At the PBEsol level, orthorhombic ordered Cs$_{0.75}$Na$_{0.25}$Te(100) surface [Immm] (8.6 Å thick film) shows an electron work function of 2.96 eV. According to vdW-DF-C09, tetragonal zirconium nickel silicide ZrNiSi(001) surface [I4/mmm] (6.5 Å thick film) has a near-Fermi-level density of states (DOS, window half-width ≈ 0.2 eV) of 1.476 states/eV per atom. At the r²SCAN level, hexagonal zirconium osmium arsenide ZrOsAs(10$\bar{1}$0) surface [P$\bar{6}$2m] (17.0 Å thick film) shows a mean nearest-neighbour distance of 2.575 Å, an extent of the slab's atomic coordinates along the surface normal of 15.68 Å and a min. internuclear distance of 2.455 Å. According to SevenNet-0 (machine-learned potential), tetragonal ZrSnSiGeO$_8$ [I$\bar{4}$m2] has a Debye temperature derived from elastic moduli of 574.0 K.